{"formula": "ZB gallium monoarsenide", "case": "complex of substitutional Sn on the Ga site and a Ga vacancy, charge 0, spin 1, about Cs symmetry, nucleus: As with 4 Ga at 2.45 to 2.48 Å, 6.84 Å from the atom with the most spin, mean of 2 alike", "xc": "PBEsol on HSE06 geometries", "remark": "probably depends on the cell's size", "⁷⁵As nuclear quadrupole coupling constant [MHz]": 9.95, "Voronoi spin population of the atom [electrons]": 0.040}